Calculated properties

According to MACE-MPA-0 (machine-learned potential), Zr2Ti2PbGa in I4mm has a Hill shear modulus of 43.61 GPa, a Hill Young's modulus E_H of 114.5 GPa, an elastic tensor component C11 of 124.4 GPa, an elastic tensor component C12 of 82.78 GPa, an elastic tensor component C13 of 83.72 GPa and an elastic tensor component C33 of 180.1 GPa. At the LDA level, LiZnSBr in P3m1 shows a Hill shear modulus of 16.55 GPa, a Hill Young's modulus E_H of 44.59 GPa, an elastic tensor component C11 of 85.93 GPa, an elastic tensor component C12 of 42.63 GPa and an elastic tensor component C13 of 29.62 GPa. According to PET-OMat-S (machine-learned potential), Y4GaPS2 in P2/m, No. 10 has a Hill shear modulus of 43.58 GPa, a Hill Young's modulus E_H of 109.7 GPa, a ν_H of 0.258, a longitudinal sound velocity v_l (polycrystalline) of 5.306 km/s, a v_t (polycrystal) of 3.029 km/s and a Debye temperature Θ_D from the average sound velocity of 353.7 K. According to PET-OMat-S (machine-learned potential), Zn5NiO6 in C2/m has a Hill shear modulus of 61.46 GPa, a Hill Young's modulus E_H of 164.0 GPa, a ν_H of 0.334, a longitudinal sound velocity v_l (polycrystalline) of 6.103 km/s, a v_t (polycrystal) of 3.048 km/s and a Debye temperature Θ_D from the average sound velocity of 471.4 K. According to PET-OMat-S (machine-learned potential), Nb2TaVC2 in Cm has a Hill shear modulus of 88.12 GPa, a Hill Young's modulus E_H of 232.7 GPa, a ν_H of 0.320, a longitudinal sound velocity v_l (polycrystalline) of 6.050 km/s, a v_t (polycrystal) of 3.113 km/s and a Debye temperature Θ_D from the average sound velocity of 436.5 K. According to MACE-MPA-0 (machine-learned potential), Sr6S5Se in C2/m, No. 12 has a Hill shear modulus of 31.53 GPa, a Hill Young's modulus E_H of 77.11 GPa, a ν_H of 0.223, a longitudinal sound velocity v_l (polycrystalline) of 4.871 km/s, a v_t (polycrystal) of 2.909 km/s and a Debye temperature Θ_D from the average sound velocity of 314.1 K. At the PET-OMat-S (machine-learned potential) level, Ir2In3 in P-3m1, No. 164 shows a Hill shear modulus of 47.97 GPa, a Hill Young's modulus E_H of 127.3 GPa, an elastic tensor component C11 of 185.5 GPa, an elastic tensor component C12 of 94.34 GPa, an elastic tensor component C13 of 81.58 GPa and an elastic tensor component C33 of 217.0 GPa. At the r²SCAN level, B2AsSb in R3m, No. 160 shows a Hill shear modulus of 106.3 GPa, a Hill Young's modulus E_H of 245.5 GPa, an elastic tensor component C11 of 266.6 GPa, an elastic tensor component C12 of 47.60 GPa and an elastic tensor component C13 of 36.17 GPa. According to PET-OMAD-S (machine-learned potential), Ag3CuAl4 in P4/mmm, No. 123 has a Hill shear modulus of 24.04 GPa, a Hill Young's modulus E_H of 67.11 GPa, an elastic tensor component C11 of 173.8 GPa, an elastic tensor component C12 of 77.32 GPa, an elastic tensor component C13 of 80.69 GPa and an elastic tensor component C33 of 144.2 GPa. At the PET-OMAD-S (machine-learned potential) level, WCuAl2 in P4/mmm, No. 123 shows a Hill shear modulus of 79.02 GPa, a Hill Young's modulus E_H of 203.0 GPa, an elastic tensor component C11 of 217.4 GPa, an elastic tensor component C12 of 119.2 GPa, an elastic tensor component C13 of 128.3 GPa and an elastic tensor component C33 of 229.8 GPa. According to PET-OMAD-S (machine-learned potential), LuScTa2O8 in P2 has a Hill shear modulus of 54.07 GPa, a Hill Young's modulus E_H of 142.8 GPa, a max. Γ phonon freq. (computed cell) of 786.3 cm^-1, a ScTaO4–LuTaO4 mixing energy (P2/c endmembers as reference) of 12.16 meV atom⁻¹, a ν_H of 0.321 and a longitudinal sound velocity v_l (polycrystalline) of 4.997 km/s. According to MACE-MPA-0 (machine-learned potential), Mo2GeSi3 in C2, No. 5 has a Hill shear modulus of 137.7 GPa, a Hill Young's modulus E_H of 342.0 GPa, a ν_H of 0.242, a longitudinal sound velocity v_l (polycrystalline) of 7.643 km/s, a v_t (polycrystal) of 4.459 km/s and a Debye temperature Θ_D from the average sound velocity of 611.8 K. According to PBEsol, MgCd3Se4 in P-43m, No. 215 has a Hill shear modulus of 15.33 GPa, a Hill Young's modulus E_H of 41.81 GPa, a max. Γ phonon freq. (computed cell) of 274.6 cm^-1, a MgSe–CdSe mixing energy (F-43m endmembers as reference) of 2.065 meV atom⁻¹, a ν_H of 0.364 and a longitudinal sound velocity v_l (polycrystalline) of 3.756 km/s. At the PET-MAD-S 1.6 (machine-learned potential) level, Cu2HgSiSe3S in Cm shows a Hill shear modulus of 25.53 GPa, a Hill Young's modulus E_H of 67.64 GPa, a max. Γ phonon freq. (computed cell) of 443.2 cm^-1, a Cu2HgSiS4–Cu2HgSiSe4 mixing energy (I-42m endmembers as reference) of 3.520 meV atom⁻¹, a ν_H of 0.325 and a longitudinal sound velocity v_l (polycrystalline) of 4.054 km/s. According to SevenNet-l3i5 (machine-learned potential), Cd3Sc3As3Se2S in Cm, No. 8 has a Hill shear modulus of 9.62 GPa, a Hill Young's modulus E_H of 27.06 GPa, a max. Γ phonon freq. (computed cell) of 276.0 cm^-1, a CdScAsS–CdScAsSe mixing energy (R3m endmembers as reference) of 0.046 meV atom⁻¹, a ν_H of 0.406 and a longitudinal sound velocity v_l (polycrystalline) of 3.789 km/s. According to r²SCAN, MoNi3 in Pm-3n, No. 223 has a Hill shear modulus of 45.36 GPa, a Hill Young's modulus E_H of 128.3 GPa, an elastic tensor component C11 of 458.7 GPa, an elastic tensor component C12 of 143.0 GPa, an elastic tensor component C44 of 12.63 GPa and a ν_H of 0.414. According to PBEsol, CuCdInS3 in Cm has a Hill shear modulus of 22.93 GPa, a Hill Young's modulus E_H of 62.02 GPa, a ν_H of 0.352, a longitudinal sound velocity v_l (polycrystalline) of 4.546 km/s, a v_t (polycrystal) of 2.171 km/s and a Debye temperature Θ_D from the average sound velocity of 259.4 K. At the SevenNet-l3i5 (machine-learned potential) level, Ni5SiAs in P4/mmm, No. 123 shows a Hill shear modulus of 57.01 GPa, a Hill Young's modulus E_H of 154.0 GPa, an elastic tensor component C11 of 238.3 GPa, an elastic tensor component C12 of 132.7 GPa, an elastic tensor component C13 of 153.7 GPa and an elastic tensor component C33 of 195.0 GPa. According to HISS, Al3N2P in P3m1, No. 156 has a Hill shear modulus of 90.11 GPa, a Hill Young's modulus E_H of 226.4 GPa, an elastic tensor component C11 of 282.8 GPa, an elastic tensor component C12 of 83.67 GPa, an elastic tensor component C13 of 85.78 GPa and an elastic tensor component C33 of 318.7 GPa. At the PET-OMat-S (machine-learned potential) level, HfTaO4 in I41md shows a Hill shear modulus of 87.92 GPa, a Hill Young's modulus E_H of 233.6 GPa, an elastic tensor component C11 of 448.8 GPa, an elastic tensor component C12 of 51.81 GPa, an elastic tensor component C13 of 170.2 GPa and an elastic tensor component C33 of 360.0 GPa. At the LDA level, RbScS2O8 in P-3m1, No. 164 shows a Hill shear modulus of 8.18 GPa, a Hill Young's modulus E_H of 22.95 GPa, an elastic tensor component C11 of 89.22 GPa, an elastic tensor component C12 of 75.27 GPa and an elastic tensor component C13 of 16.94 GPa. According to PET-OMat-S+D3(BJ) (machine-learned potential), Na4Zr2Se3S3 in Cm, No. 8 has a Hill shear modulus of 16.83 GPa, a Hill Young's modulus E_H of 44.35 GPa, a ν_H of 0.317, a longitudinal sound velocity v_l (polycrystalline) of 4.124 km/s, a v_t (polycrystal) of 2.134 km/s and a Debye temperature Θ_D from the average sound velocity of 251.0 K. At the PBEsol level, BeGeAs2 in I-42d, No. 122 shows a Hill shear modulus of 53.24 GPa, a Hill Young's modulus E_H of 129.3 GPa, an elastic tensor component C11 of 126.5 GPa, an elastic tensor component C12 of 50.71 GPa and an elastic tensor component C13 of 48.47 GPa. At the PBEsol level, Cd3Zn3S2Te4 in P3m1, No. 156 shows a Hill shear modulus of 17.19 GPa, a Hill Young's modulus E_H of 46.21 GPa, an elastic tensor component C11 of 70.36 GPa, an elastic tensor component C12 of 38.63 GPa, an elastic tensor component C13 of 33.48 GPa and an elastic tensor component C33 of 94.87 GPa. At the PET-OMat-S (machine-learned potential) level, Al2PAs in R-3m, No. 166 shows a Hill shear modulus of 38.34 GPa, a Hill Young's modulus E_H of 96.32 GPa, an elastic tensor component C11 of 122.9 GPa, an elastic tensor component C12 of 42.16 GPa, an elastic tensor component C13 of 30.23 GPa and an elastic tensor component C33 of 141.7 GPa. At the PET-OMAD-S (machine-learned potential) level, orthorhombic indium(II) sulfide shows a Hill shear modulus of 20.26 GPa, a Hill Young's modulus E_H of 50.19 GPa, a ν_H of 0.238, a longitudinal sound velocity v_l (polycrystalline) of 3.340 km/s, a v_t (polycrystal) of 1.957 km/s and a Debye temperature Θ_D from the average sound velocity of 227.0 K. At the PET-OMAD-S (machine-learned potential) level, KLiSe in Pnma shows a Hill shear modulus of 16.21 GPa, a Hill Young's modulus E_H of 39.88 GPa, a max. Γ phonon freq. (computed cell) of 331.2 cm^-1, a ν_H of 0.230, a longitudinal sound velocity v_l (polycrystalline) of 3.929 km/s and a v_t (polycrystal) of 2.326 km/s. At the EAM (force field) level, Ti4Mo in C2/m, No. 12 shows a Hill shear modulus of 47.23 GPa, a Hill Young's modulus E_H of 125.7 GPa, a ν_H of 0.331, a longitudinal sound velocity v_l (polycrystalline) of 5.824 km/s, a v_t (polycrystal) of 2.930 km/s and a Debye temperature Θ_D from the average sound velocity of 377.8 K. As measured, Ti0.8Mo0.2 (alloy, bcc (β), Im-3m) has a Debye temperature of 305 K (calorimetric, low-temperature specific heat). At the PET-OMat-S (machine-learned potential) level, RbMoTeO6 in P312, No. 149 shows a Hill shear modulus of 14.24 GPa, a Hill Young's modulus E_H of 38.78 GPa, an elastic tensor component C11 of 125.0 GPa, an elastic tensor component C12 of 100.3 GPa, an elastic tensor component C13 of 14.87 GPa and an elastic tensor component C33 of 36.65 GPa. According to EAM (force field), TiCuAg in P63/mmc has a Hill shear modulus of 27.46 GPa, a Hill Young's modulus E_H of 76.11 GPa, a max. Γ phonon freq. (computed cell) of 310.0 cm^-1, a TiCu2–TiAg2 mixing energy (P6/mmm endmembers as reference) of 28.21 meV atom⁻¹, a ν_H of 0.386 and a longitudinal sound velocity v_l (polycrystalline) of 4.430 km/s. According to PBEsol, CdZn3S3Te in P3m1 has a Hill shear modulus of 22.34 GPa, a Hill Young's modulus E_H of 59.87 GPa, an elastic tensor component C11 of 92.41 GPa, an elastic tensor component C12 of 46.60 GPa, an elastic tensor component C13 of 40.07 GPa and an elastic tensor component C33 of 127.3 GPa. At the SevenNet-l3i5 (machine-learned potential) level, K2ScInI4Br2 in P-1 shows a Hill shear modulus of 4.09 GPa, a Hill Young's modulus E_H of 10.83 GPa, a ν_H of 0.325, a longitudinal sound velocity v_l (polycrystalline) of 2.122 km/s, a v_t (polycrystal) of 1.081 km/s and a Debye temperature Θ_D from the average sound velocity of 102.9 K.